* bare Cu(111) vs. a-SiO2 (4.1 OH/nm²), initial uptake of (cyclopentadienyl)tris(dimethylamido)hafnium after the inhibitor (dimethylamino)trimethylsilane (100 Pa; a full layer wherever it stays), precursor pressure at the surface 10 Pa: transition-state theory on optB88-vdW//r2SCAN+rVV10 (no better than guessing on published processes) (remark: r2SCAN+rVV10 missed its lab check on sticking probabilities; first steps on ideal surfaces, not a film's selectivity; one patch of a glass that a learned potential made; the slab has a lower form; this approach missed its lab check on selectivity; uptake on Cu(111) may be too high; uptake on SiO2 is rough) log10 of the ratio of the uptake rate on Cu(111) to that on SiO2 at 150 °C 27.2, log10 of the ratio of the uptake rate on Cu(111) to that on SiO2 at 250 °C 23.0